Simulation summary

Calculations on Al2B2N3Sb (space group P3m1) with DFT-LDA yield a density of states within about 0.2 eV of the Fermi level of 0.090 states/eV per atom. Calculations on AgF4NiTl (space group I4mm) with DFT (PBE) (remark: doubtful: it includes the strain energy of another functional's geometry) yield a formation energy of -1.4 eV/atom.